Simulation summary

Calculations on HgCo2Cl6 [C2/c] with r²SCAN+U+rVV10 yield a magnetic moment per atom of 0.00 Bohr magnetons per atom.